We ran transition-state theory on RPBE-D3(0) on r2SCAN+rVV10 geometries on one He atom on a free-standing trigonal-prismatic (1H) MoSe2 monolayer with one upper-plane Se atom exchanged for O (remark: not checked against measurements; rough, by a factor of ten or more; no tunnelling) and found that its log10(k/s⁻¹) for crossing the permeation barrier, per pore, from the gas at 1 bar and 25 °C is -77.2 and its log10(k/s⁻¹) for crossing the permeation barrier, per pore, from the gas at 1 bar and 400 °C is -30.5. When one He atom on free-standing monolayer 1H-WS2 with a vacancy of one W and three of its S neighbours (cut from the upper face) is calculated with transition-state theory on RPBE-D3(0) on r2SCAN+rVV10 geometries (remark: not checked against measurements; the defect has reconstructed, with an atom moved to another site; rough, by a factor of ten or more; no tunnelling), the log10(k/s⁻¹) for crossing the permeation barrier, per pore, from the gas at 1 bar and 25 °C is -26.4 and the log10(k/s⁻¹) for crossing the permeation barrier, per pore, from the gas at 1 bar and 400 °C is -7.9. We ran transition-state theory on RPBE-D3(0) on r2SCAN+rVV10 geometries on one N atom on free-standing monolayer 1H-WS2 with two S vacancies, one in each face and as close as they can be (remark: not checked against measurements; bonds of the sheet break open; only between two bound sites, not for getting free; leaving the opening costs more; rough, by a factor of ten or more; no tunnelling) and found that its base-10 logarithm of the through-sheet barrier-crossing rate in s⁻¹ (from the landing position, 25 °C) is 6.8 and its base-10 logarithm of the through-sheet barrier-crossing rate in s⁻¹ (from the landing position, 400 °C) is 10.3. When one Se atom on a free-standing trigonal-prismatic (1H) MoS2 monolayer with one upper-plane S atom exchanged for O is calculated with transition-state theory on RPBE-D3(0) on r2SCAN+rVV10 geometries (remark: not checked against measurements; bonds of the sheet break open; new bonds form within the sheet; the atom probably desorbs more easily than it passes; rough, by a factor of ten or more; no tunnelling), the lg k (s⁻¹) for through-sheet crossing from the site reached on landing from above, 25 °C is -113.8 and the lg k (s⁻¹) for through-sheet crossing from the site reached on landing from above, 400 °C is -43.8. When one O atom on free-standing graphene with a single C vacancy whose 3 rim atoms are replaced by N is calculated with transition-state theory on RPBE-D3(0) on r2SCAN+rVV10 geometries (remark: not checked against measurements; bonds of the sheet break open; rough, by a factor of ten or more; no tunnelling), the base-10 logarithm of the through-sheet barrier-crossing rate in s⁻¹ (from the landing position, 25 °C) is -29.0 and the base-10 logarithm of the through-sheet barrier-crossing rate in s⁻¹ (from the landing position, 400 °C) is -5.8. When single O atom on free-standing 1L h-BN with a 21.8° 5–7 tilt grain boundary and B–B bonds (faces of the relaxed defect differ, and one is labelled the upper face) is calculated with transition-state theory on rev-vdW-DF2 on r2SCAN+rVV10 geometries (remark: not checked against measurements; bonds of the sheet break open; only between two bound sites, not for getting free; leaving the opening costs more; rough, by a factor of ten or more; no tunnelling), the lg k (s⁻¹) for through-sheet crossing from the site reached on landing from above, 25 °C is -24.3 and the lg k (s⁻¹) for through-sheet crossing from the site reached on landing from above, 400 °C is -3.5.